DFT results

## Lu$_3$Sn gate electrode on a-SiO$_2$
r2SCAN results
remark: a learned potential made the glass
effective work function (EWF): 3.502 eV
workfunction of the detached gate metal: 3.023 eV

## crystalline NbTiC$_2$ gate electrode on a-ZrO$_2$
r2SCAN results
remark: a learned potential made the glass; this method failed its lab check
effective work function (EWF): 4.015 eV

## Mo$_x$W$_{1-x}$Se$_2$ (x = 0.5)/WTeS bilayer
r2SCAN+rVV10 with HSE06 band edges results
remark: this method failed a lab check: barrier for holes
barrier height for holes going from the bottom layer to the top layer: -0.577 eV

## F-43m InSb(110) on P-4m2 AlInP2(112) [zincblende (110)]
r2SCAN+rVV10 with HSE06 band edges results
barrier height for holes going from the film to the substrate: 0.98 eV
barrier height for electrons going from the substrate to the film: -1.12 eV